DFT results

Nb ad-cluster of 5 atoms on a freestanding MoS2 sheet one layer thick, lacking one in 16 of its top S atoms, no chemical reaction with the support; r2SCAN+rVV10 (remark: this method missed its lab check; rests on an intact structure that is metastable against reacting with the surface; the flat form isn't level); energy of the heaped or upright form less the flat-lying form: -0.59 eV
hydroxylated MgO(111) at a bridging OH density of 13.1 nm⁻², reaction OH* + MeSO3H → O3SMe* + H2O (surface group's replacement), lateral cell area of 0.91 nm²; rev-vdW-DF2//r2SCAN+rVV10 (remark: not checked against measurements; a higher saddle may lie on the way; a lower path may exist; the saddle covers only a later part of the step; the saddle covers only part of the step; the saddle may be that of another motion); reverse barrier (largest rise from a minimum to a saddle): 0.84 eV
isolated Ta adatom on Al(111) at an A step (square microfacet); r2SCAN+rVV10 (remark: this method missed its lab check on metal adatoms; the adatom is metastable, as it's lower once it enters or rearranges the surface); adsorption energy at the step's foot, from the free atom (negative if bound): -6.014 eV
single I atom bound to the Si-terminated tetragonal WSi2(112) slab already carrying 4.8 Cl adatoms per nm², lateral cell area: 1.24 nm²; r2SCAN+rVV10//rev-vdW-DF2 (remark: the same calculation in rev-vdW-DF2 missed its lab check on clean surfaces; the surface itself rearranges; the layer rearranges into a higher form than its reference, and a lower one may exist); adsorption energy (negative if bound): -2.04 eV; change in adsorption energy from the clean surface (positive if weaker): 0.80 eV